Computed values

Crystal; Symmetry; Case; Method; Remark; Result
strontium indium phosphide SrInP; Pnma; (100) surface plane, 3.7 Å thick; HSE06; doubtful: this k-mesh is coarse for a metal; EA 3.07 eV
calcium cobalt sodium nitride Ca2CoNaN; P4/mmm; -; r²SCAN; -; volume 19.3 Å^3/atom